First-principles data

Y3LuO (space group No. 221) by r2SCAN → D(E) averaged from about 0.4 eV below to about 0.4 eV above EF 1.104 states/eV per atom, highest Γ-point phonon frequency of the simulation cell 274.8 cm^-1
RuTaO4 (space group No. 109) by r2SCAN → D(E) averaged from about 0.4 eV below to about 0.4 eV above EF 0.222 states/eV per atom, spin polarisation in the vicinity of the Fermi level -43.13 %, maximum site-projected spin moment 0.665 Bohr magnetons